Calculated properties

| compound | space group | case | theory | result |
|---|---|---|---|---|
| tetragonal Ga₃IrCa | I4mm | V(Ga)⁰ defect (5-fold site), 25-atom simulation cell | PBEsol | average nearest-neighbor outward relaxation at the defect site -0.074 angstrom; maximum atomic displacement in the host lattice 0.213 angstrom |
| orthorhombic CuRuO₄ | Pnc2 | Cu(Ru)⁰ defect, 24-atom simulation cell | r2SCAN | average nearest-neighbor outward relaxation at the defect site 0.061 angstrom; maximum atomic displacement in the host lattice 0.134 angstrom |
| tetragonal Fe₄ZrP₂ | P4₂/mnm | Fe(Zr)⁰ defect, 28-atom simulation cell | r2SCAN | average nearest-neighbor outward relaxation at the defect site -0.013 angstrom; maximum atomic displacement in the host lattice 0.034 angstrom |
| Hf4Nb2Al3C3 | C2/c | neutral Hf vacancy (site 1 of 2), 24-atom cell | r2SCAN | average nearest-neighbor outward relaxation at the defect site 0.070 angstrom; maximum atomic displacement in the host lattice 0.622 angstrom |
| trigonal Sn₄In₂CuAu | P3m1 | In(Au)⁰ defect, 32-atom simulation cell | PBEsol | average nearest-neighbor outward relaxation at the defect site 0.181 angstrom |
| monoclinic In₂Cu₂SiS₆ | Cc | V(Si)⁰ defect, 44-atom simulation cell | r2SCAN | average nearest-neighbor outward relaxation at the defect site -0.154 angstrom; maximum atomic displacement in the host lattice 1.501 angstrom |
| hexagonal GaSc₄C₂Sb | P6̄m2 | V(C)⁰ defect, 32-atom simulation cell | r2SCAN | average nearest-neighbor outward relaxation at the defect site 0.089 angstrom; maximum atomic displacement in the host lattice 0.245 angstrom |
| monoclinic Al₂GaIn₃P₆ | Pm | V(P)⁰ defect (site 2 of 6), 24-atom simulation cell | r2SCAN | average nearest-neighbor outward relaxation at the defect site -0.184 angstrom; maximum atomic displacement in the host lattice 0.520 angstrom |
| Ti5Al2C2N | R-3m | neutral Al vacancy, 40-atom cell | r2SCAN | average nearest-neighbor outward relaxation at the defect site -0.004 angstrom; maximum atomic displacement in the host lattice 0.048 angstrom |
| V4W5 | I4/mmm | neutral W-on-V antisite, 27-atom cell | r2SCAN | average nearest-neighbor outward relaxation at the defect site 0.015 angstrom; maximum atomic displacement in the host lattice 0.020 angstrom |
| orthorhombic ReW₂NbSe₈ | Imm2 | W(Se)⁰ defect (site 1 of 4), 24-atom simulation cell | r²SCAN+rVV10 | average nearest-neighbor outward relaxation at the defect site -0.169 angstrom; maximum atomic displacement in the host lattice 0.308 angstrom |
| hexagonal Zn₃Co₂Sc₃ | P6̄2m | Zn(Sc)⁰ defect, 24-atom simulation cell | r2SCAN | average nearest-neighbor outward relaxation at the defect site -0.084 angstrom; maximum atomic displacement in the host lattice 0.192 angstrom |
| LaScAl2 | Fm-3m | neutral Al vacancy, 64-atom cell | r2SCAN | average nearest-neighbor outward relaxation at the defect site -0.074 angstrom; maximum atomic displacement in the host lattice 0.274 angstrom |
| Ga4Al2P3Sb3 | P3m1 | neutral Al vacancy (next to 3 P and 1 Sb), 36-atom cell | r2SCAN | average nearest-neighbor outward relaxation at the defect site -0.488 angstrom; maximum atomic displacement in the host lattice 2.038 angstrom |
| orthorhombic TaAg₃Se₂Te₂ | Cmm2 | V(Ag)⁰ defect (site 2 of 2), 32-atom simulation cell | PBEsol | average nearest-neighbor outward relaxation at the defect site -0.197 angstrom; maximum atomic displacement in the host lattice 0.244 angstrom |
| Al7As4Sb3 | Imm2 | neutral Al-on-Sb antisite (site 2 of 2), 28-atom cell | r2SCAN | average nearest-neighbor outward relaxation at the defect site -0.049 angstrom; maximum atomic displacement in the host lattice 0.074 angstrom |